Compound, Space group, Case, Functional, Remark, Result
reaction Pt(CH3)2(CO)2* → Pt(CH3)2(CO)* + CO* on Si-terminated PtSi(011) (axes b < a < c) precovered with 17.7 Pt per nm², -, periodic surface cell of 1.58 square nanometres, optB88-vdW//rev-vdW-DF2, the same calculation in rev-vdW-DF2 missed its lab check on clean surfaces' barriers, ETS − E(gas-phase reactant) -2.38 eV
GeSe (amorphous), -, "reaction Ge-Se + H2O → Ge-OH + H-Se of one molecule with one Ge-Se bond, in the product structure for one 2.52 Å bond of the attacked GeSe3 unit, selected for low transition-state energy, the leaving Se bridging 2 Ge at an angle of 89°", r2SCAN+rVV10, a learned potential made the glass; the attacked bond doesn't fully break, q_Bader(attacked Ge) 0.98 e; atoms-in-molecules (AIM) net charge of the leaving selenium -0.16 e; net Bader charge on the reacting molecule's O -1.27 e; transferred-H Bader charge -0.03 e
alpha-Al2O3, R-3c, "F on O's site next to Zn on Al's site, charge -2, atom: Zn with 3 O at 1.98 to 2.53 Å and 1 F at 2.17 Å, part of the defect", r2SCAN ΔSCF, "such values missed their lab check, which had only other elements", Zn 2p core-level binding energy shift relative to substitutional Zn on the Al site in charge state -1 -0.44 eV; initial-state Zn 2p binding-energy shift with respect to the Zn_Al defect with charge -1 0.40 eV; final-state contribution to the Zn 2p core-level shift relative to Zn on the Al site in charge state -1 -0.84 eV
a-Ga-Zn-O (cation ratio Ga:Zn = 1:1), -, "Ga atom (bonded to 4 O; 3.66 Å from the defect) at an O vacancy holding two H (charge +2; as one H on metal and a hydroxyl; the missing O was bonded to 2 Ga and 1 Zn; nearest metals Ga at 1.7 Å, Ga at 1.9 Å, Zn at 2.3 Å, Zn at 2.7 Å and Ga at 3.4 Å)", HSE06 on r2SCAN geometries, such values missed their lab check; a learned potential made the glass, nuclear quadrupole coupling constant C_Q of ⁷¹Ga 5.3 MHz
4H-SiC, -, "defect pair of a chlorine-for-carbon substitution and a gallium-for-silicon substitution, 4H host, complex of charge -2 spanning the C site (4 Si atoms 1.88–1.90 Å away) and the Si site (4 C atoms 1.88–1.89 Å away)", r²SCAN, such values missed their lab check, C 1s EB(defective) − EB(pristine) in the initial-state picture for an atom 5.7 Å from the defect centre -0.73 eV
IrO2, P42/mnm, "dissolved Au, rich limits from the elemental reference phases or the onset of spontaneous vacancy formation, neglecting secondary compound phases", PBEsol on r2SCAN geometries, not checked against measurements; this route is in doubt, "activation energy for interstitial diffusion at equilibrium under Ir-rich conditions, referenced to the most stable site 3.87 eV; activation energy for interstitial diffusion at equilibrium under O-rich conditions, referenced to the most stable site 6.53 eV"
amorphous Ta2O5 surface with an OH density of 4.7 nm⁻², -, "reaction O-Zr(NMe2)3* + H2O → O-Zr(NMe2)2(OH)* + HNMe2 (co-reactant's ligand exchange; following O-H* + Zr(NMe2)4 → O-Zr(NMe2)3* + HNMe2; the grafted Zr is bonded to two O and one OH of the surface), 1.27 nm² simulation cell", rev-vdW-DF2//r2SCAN+rVV10, r2SCAN+rVV10 missed its lab check on barriers; a higher saddle may lie on the way; one patch of a glass that a learned potential made; the reference surface relaxed to a lower form; the starting fragment isn't quite the equation's, energy barrier measured from the adsorbed state 0.81 eV; ETS − E(separated reactants) 0.08 eV
the reaction cyclo[C(CO)CHCHCHCH]* → cyclo[CCHCHCHCH]* + CO* on Rh(100), -, -, rev-vdW-DF2, this method missed its lab check, "intrinsic activation energy of the surface step, from the adsorbed reactant 0.80 eV; ETS − E(gas-phase reactant) -3.12 eV"
perovskite phase of PbTiO3, -, Pm phase under (110) epitaxial strain of -2%, r2SCAN+rVV10, not checked against measurements, strain energy relative to the unstrained cell 26.6 meV per formula unit; mean in-plane stress σ∥ (tension positive) -2.7 GPa
zinc-blende GeSi, F-43m, "Ag on Ge's site, ordered model, charge -1, no free-carrier scattering", HSE06 (partly with r2SCAN force constants) + T-matrix and Boltzmann transport, "the same calculation in r2SCAN missed its lab check on dopants that give free carriers; rough, as it's largely extrapolated to long waves; rough, as its electronic state depends on the k-points; the real, disordered material conducts heat much less well; the force constants are rough", κL at room temperature with 1 × 10²¹ defects/cm³ 9.60 W/(m K)
zinc-blende ZnSe, -, "defect pair of an indium-for-zinc substitution and a selenium-site vacancy, lowest formation energy configuration for each q", DD-r2SCAN, not checked against measurements, transition level (+/-) above Ev 2.21 eV; pressure coefficient of ε(+1/-1) − EV -66 meV/GPa; pressure coefficient of the depth of the (+1/-1) charge transition level below the conduction band edge 136 meV/GPa
wurtzite AlN, P63mc, "defect pair of a carbon-for-nitrogen substitution and a scandium-for-aluminum substitution, lowest formation energy configuration for each q", DD-r2SCAN, not checked against measurements, "charge-state +3 relaxation volume, Fermi level pinned to the valence band edge 14.2 Å^3; relaxation volume in charge state +3 with the Fermi level at the conduction band minimum 35.3 Å^3; ∂E^f/∂ε_biax, (001) plane, tensile ε > 0, q = +3, EF = VBM -124 meV/%; strain sensitivity of the defect formation energy under [100] uniaxial tensile stress, signed minimum over orientations (q = +3, Fermi level at VBM) -65 meV/%; max ∂E_form/∂ε for [100] uniaxial stress, tension positive, maximum taken over orientations, charge state q = +3, εF = VBM -14 meV/%"
the aqueous oxidation of the Si-Si bond of SiF3-SiH2CH3 (a cluster model of carbon-doped silicon) by H2O2, -, "3 further explicit waters, etchant at 1 mol/L, multistep oxidation", ωB97M-V/C-PCM//B3LYP-D4, "this method missed its lab check; in ωB97M-V/SMD it lies below a neighboring minimum, so is no barrier from that side", Gibbs free energy of the first transition state (Si-O bond formation and H transfer) relative to the separated reactants at 25 °C 42.3 kJ mol⁻¹
a-In-Ga-O (cation ratio In:Ga = 1:5), -, "Ga atom (bonded to 4 O; 2.88 Å from the defect) at an O vacancy holding two H (charge +2; as one H on metal and a hydroxyl; the missing O was bonded to 3 Ga; nearest metals Ga at 1.9 Å, Ga at 2.2 Å, Ga at 2.3 Å, In at 3.5 Å and Ga at 3.7 Å)", r²SCAN, such values missed their lab check; a learned potential made the glass, nuclear quadrupole coupling constant C_Q of ⁷¹Ga -15.2 MHz; ηQ 0.18
Ta4N5, I4/m, "interstitial H, under 1 bar of H2, if no compound forms", r²SCAN, not checked against measurements, log₁₀ solubility of H (H/host atomic ratio) at 100 °C -21.5; log₁₀ solubility of H (H/host atomic ratio) at 400 °C -13.6; log₁₀ solubility of H (H/host atomic ratio) at 800 °C -9.9
SiH2I2(a) → SiHI2(a) + H(a) on Si-terminated CoSi2(111) predosed to a coverage of 6.3 I atoms/nm², -, periodic surface cell of 1.12 square nanometres, rev-vdW-DF2, the layer has a lower arrangement that the search missed, Si-H bond length in the transition state (breaking bond) 2.01 Å; TS imaginary mode frequency with a frozen slab (absolute value) 982 cm-1; net Bader charge on the adsorbate in the activated complex -0.43 e; ZPVE correction to the forward barrier height -0.13 eV
C, Fd-3m, "Be on C's site next to O on C's site, net spin 1 μB at charge +1 and 0 μB at charge 0", DD-r2SCAN, such values missed their lab check, "relaxation energy in charge state +1, from the equilibrium geometry of charge state 0 0.30 eV; Huang–Rhys factor S for relaxation in charge state +1 from the geometry of charge state 0 2.8; effective phonon frequency ħΩ for charge state +1 in the +1/0 configuration coordinate diagram 104 meV; relaxation energy in charge state 0, from the equilibrium geometry of charge state +1 0.36 eV; Huang–Rhys factor S for relaxation in charge state 0 from the geometry of charge state +1 2.9; effective phonon frequency ħΩ for charge state 0 in the +1/0 configuration coordinate diagram 123 meV"
"Mo(110), with half a layer of O in threefold hollows (2×1)", -, "one impact of a neutral 50 eV Ar atom, incident along the normal, on a line that passes 0.97 Å from Mo 0.1 Å below the top and 1.70 Å from Mo at the top, slab at 0 K", PBEsol molecular dynamics, "not checked against measurements; one trajectory, not a mean", number of the slab's original bonds that stay broken between surviving atoms after relaxing 3; count of newly formed bonds among the remaining slab atoms after relaxation 3
alpha-quartz SiO2, -, "defect pair of a gallium-for-silicon substitution and a phosphorus-for-silicon substitution, charge +1, spin 1/2, about C1 symmetry, nucleus: O with 1 Si at 1.60 Å and 1 Ga at 1.75 Å, 2.92 Å from the atom with the most spin", r2SCAN on HSE06 geometries, "HSE06, which gave the structure, may spread the hole too far; in a test radical the isotropic part was over 25% off the all-electron value", a_iso(¹⁷O) -8.93 MHz; uniaxial hyperfine constant b of the oxygen-17 nucleus (A∥ = a + 2b) -18.7 MHz
stibnite Sb2S3, Pnma, "P on Sb's site, on the 4c site with 6 S neighbours at a mean 2.84 Å", r2SCAN+rVV10, -, "nearest-neighbour distance dNN of P (neighbour: S), charge +2 1.98 Å; displacement of P from the lattice site in charge state +2 1.75 Å; nearest-neighbour distance dNN of P (neighbour: S), charge 0 2.16 Å; displacement of P from the lattice site in charge state 0 0.42 Å; nearest-neighbour distance dNN of P (neighbour: S), charge -2 2.14 Å; displacement of P from the lattice site in charge state -2 1.23 Å"
H interstitial near the nitrided SiO2/4H-SiC interface on the polar faces, -, "0.2 Å into the a-SiO2 film from interface 2 (C-polar 4H-SiC(000-1) in contact with nitrided SiO2), 1-fold N-coordinated at charge +1, 1-fold C-coordinated at charge -1", HISS, one site in one model; includes a wider rearrangement of the stack; its rebonding leaves an atom further out short of a bond; the same calculation in HSE06 missed its lab check, effective correlation energy U for defect charge q = 0 0.00 eV
Re solute atom in the [001]-tilt Σ5 (310) symmetric grain boundary of bcc W, -, one segregated atom for every 0.79 nm² of boundary, r²SCAN, not checked against measurements, "segregation energy to the free surface, referenced to a substitutional solute in bulk W, most favourable site on either fracture surface (negative favours segregation) -0.30 eV"
α-Ga2O3 (R-3c) with Cl on 4.17% of the O sites (2.6×10²¹ cm⁻³), -, "periodic array of neutral dopants, at the undoped r2SCAN lattice, no spin-orbit coupling", LAK on r2SCAN geometries, the same calculation in HSE06 missed its lab check, "electron effective mass from the plasma frequency (undoped host, rigid bands, same n) 0.533 m0; unscreened ħω_p (undoped host, rigid bands, same electron concentration) 2.59 eV"
O on N's site with added H near the interface of Al2O3 on GaN(0001), -, "0.9 Å deep in GaN, interface 1, Ga-face (0001) GaN/Al2O3", HISS, one site in one model; not checked against measurements, "hydrogen binding energy (positive when bound, relative to the free atom) for a charge-conserving reaction at q = 0 2.44 eV; binding energy of H in the p-type limit (EF at the GaN VBM, free-atom reference, positive if bound) 4.24 eV; BE w.r.t. free H atom (positive = bound, midgap EF in GaN) 2.21 eV; binding energy relative to an isolated H atom with the Fermi level at the conduction band minimum of GaN (positive = bound) 1.78 eV"